DFT results

formula & symmetry & case & theory & E$_{vac}$ − E$_F$ [eV] \\
\hline
SrIrSi (001) surface & P2$_1$3 & slab thickness = 12.9 Å & LDA & 2.5 \\
HfPdNi (110) surface & I4mm & slab thickness = 9.3 Å & LDA & 4.5 \\